Calculated properties

HISS run on monoclinic HfO2 in P21/c, Sc on Hf's site next to interstitial H, net spin 1 μB at charge +1 and 0 μB at charge 0 finished: configuration coordinate displacement ΔQ for the +1/0 transition = 3.62 amu^½ Å, maximum displacement of any atom between the q = +1 and q = 0 geometries = 0.18 Å
HSE06 run on diamond cubic elemental silicon, interstitial H complexed with substitutional C, N↑ − N↓ equivalent to 1 μB at q = 0 and 0 μB at q = -1 finished: configuration coordinate displacement ΔQ for the 0/-1 transition = 1.35 amu^½ Å, maximum displacement of any atom between the q = 0 and q = -1 geometries = 0.18 Å
HSE06 run on wurtzite GaN in P63mc, In on Ga's site next to a vacancy of N, net spin 0 μB at charge +3 and 1 μB at charge +2 finished: configuration coordinate displacement ΔQ for the +3/+2 transition = 4.58 amu^½ Å, maximum displacement of any atom between the q = +3 and q = +2 geometries = 0.34 Å
DD-r2SCAN run on beta-trisilicon tetranitride in P63/m, hexagonal, Sb dopant on a N site, 3-fold Si-coordinated N site, mean distance 1.74 Å, total magnetic moment 1 μB for q = -3 and 0 μB for q = -4 (remark: it has rearranged away from the named sites; one charge is never the lowest (negative U); an unsure charge correction) finished: configuration coordinate displacement ΔQ for the -3/-4 transition = 4.03 amu^½ Å, maximum displacement of any atom between the q = -3 and q = -4 geometries = 0.31 Å
DD-r2SCAN run on α-quartz SiO2 in P3221, Mg on Si's site next to Sn on Si's site, net spin 0 μB at charge 0 and 1 μB at charge -1 (remark: it has rearranged away from the named sites) finished: configuration coordinate displacement ΔQ for the 0/-1 transition = 10.47 amu^½ Å, maximum displacement of any atom between the q = 0 and q = -1 geometries = 0.99 Å
DD-r2SCAN run on 4H-carborundum, interstitial Ti, N↑ − N↓ equivalent to 2 μB at q = +2 and 3 μB at q = +1 finished: configuration coordinate displacement ΔQ for the +2/+1 transition = 0.77 amu^½ Å, maximum displacement of any atom between the q = +2 and q = +1 geometries = 0.06 Å
HISS run on corundum (aluminium oxide), S dopant on an O site, N↑ − N↓ equivalent to 1 μB at q = +1 and 0 μB at q = 0 (remark: one charge is never the lowest (negative U)) finished: configuration coordinate displacement ΔQ for the +1/0 transition = 1.36 amu^½ Å, maximum displacement of any atom between the q = +1 and q = 0 geometries = 0.14 Å
DD-r2SCAN run on indium gallium zinc oxide (InGaZnO4) in P2/m, monoclinic, O-site vacancy, cation-ordered structure, O site coordinated by 1 Ga + 3 In, average distance 2.15 Å, total magnetic moment 0 μB for q = +2 and 1 μB for q = +1, metastable configuration for q = +1 (remark: one charge is never the lowest (negative U)) finished: configuration coordinate displacement ΔQ for the +2/+1 transition = 3.83 amu^½ Å, maximum displacement of any atom between the q = +2 and q = +1 geometries = 0.27 Å